First-principles data

Calculations on ThPtGe [Amm2, no. 38] with DFT (r2SCAN) yield a formation energy of -1.2 eV atom⁻¹.